Calculated properties

| Compound | Space group | Theory | Energy of mixing from NbN and NbAs in the I41md structure [meV/atom] |
|---|---|---|---|
| Nb4AsN3 | C2 | DFT-PBE | 373.7 |